Crystal	System	Functional	Remark	Result
(101) surface of α-cristobalite SiO2 at a coverage of 4.9 NH2 nm⁻²	reaction N-H* + Hf(MeCp)2Me(OMe) → N-Hf(MeCp)2Me* + MeOH (Hf(MeCp)2Me(OMe) = methoxo(methyl)bis(methylcyclopentadienyl)hafnium), lateral cell area 1.63 nm², under 10 Pa of gas	transition-state theory on ωB97M-V//r2SCAN+rVV10	r2SCAN+rVV10 missed its lab check on sticking probabilities; the slab has a lower form; the surface is metastable, as it has a lower form	log10 of the net rate per site in s⁻¹, ignoring competing reactions (150 °C) -7.4; log10 of the net rate per site in s⁻¹, ignoring competing reactions (250 °C) -6.9; log10 of the net rate per site in s⁻¹, ignoring competing reactions (350 °C) -6.6; log10 of the net rate per site in s⁻¹, ignoring competing reactions (450 °C) -6.3
clean Cu(111) surface	reaction HfCp(NMe2)3 → Hf(C5H5)(NMe2)2* + NMe2* (HfCp(NMe2)3 = (cyclopentadienyl)tris(dimethylamido)hafnium) at a full inhibitor layer of butanoic acid (bound by nPrCOOH → C4H7O2* + ½ H2; 6.1 per nm²), less one molecule per cell,, lateral cell area 1.48 nm², under 10 Pa of gas	transition-state theory on optB88-vdW//r2SCAN+rVV10	not checked against measurements; a higher saddle may lie on the way; a surface atom is drawn up, over an unknown barrier; an unconfirmed saddle; with estimated vibrations	log10 of the rate constant of the reaction from the adsorbed state in s⁻¹ (250 °C) -18.6
a-HfO2 with a surface OH coverage of 6.7 per nm²	GaCl3 adsorbed on a full inhibitor layer of (dimethylamino)trimethylsilane (bound by SiMe3(NMe2) + H* → SiC3H9* + C2H7N; 2.5 per nm²), less one molecule per cell,, slab cell with a surface area of 1.19 nm²	transition-state theory on rev-vdW-DF2//r2SCAN+rVV10	not checked against measurements; one patch of a glass that a learned potential made; with estimated vibrations	Arrhenius activation energy of molecular desorption (250 °C) 1.62 eV; log10 of the rate constant of molecular desorption in s⁻¹ (150 °C) -1.1; log10 of the rate constant of molecular desorption in s⁻¹ (250 °C) 2.6; log10 of the rate constant of molecular desorption in s⁻¹ (350 °C) 5.1
clean TiN(100)	reaction Mo(cht)(CO)3 → C10H7MoO3* + H* (by C-H scission, on the surface's metal atoms; Mo(cht)(CO)3 = tricarbonyl(cycloheptatriene)molybdenum) at a full inhibitor layer of aniline (bound by aniline → C6H6N* + ½ H2; 4.5 per nm²), lateral cell area 1.78 nm², under 10 Pa of gas	transition-state theory on rev-vdW-DF2//r2SCAN+rVV10	not checked against measurements; from a constrained structure, not a true saddle; other bonds change too; with estimated vibrations	Arrhenius activation energy of the reaction from the adsorbed state (250 °C) 4.62 eV; log10 of the rate constant of the reaction from the adsorbed state in s⁻¹ (250 °C) -33.7; log10 of the reaction probability per collision (250 °C) -48.5
clean Ru(0001) surface	reaction Mn(EtCp)2 → C14H17Mn* + H* (by C-H scission; Mn(EtCp)2 = bis(ethylcyclopentadienyl)manganese), slab cell with a surface area of 1.01 nm²	rev-vdW-DF2//r2SCAN+rVV10	r2SCAN+rVV10 missed its lab check on barriers; crowded by its periodic images; the gas's spin state is unsure	transition-state energy (relative to the separated reactants) -4.00 eV
bare W(110)	reaction C3H7O* + H2O → iPrOH + OH* at a full inhibitor layer of isopropanol (bound by iPrOH → C3H7O* + ½ H2; 4.0 per nm²), 1.48 nm² cell, gas at 10 Pa	transition-state theory on optB88-vdW//r2SCAN+rVV10	r2SCAN+rVV10 missed its lab check on layers' densities and losses	Arrhenius activation energy of desorption of the gaseous product (250 °C) 1.02 eV; log10 of the rate constant of desorption of the gaseous product in s⁻¹ (250 °C) 8.6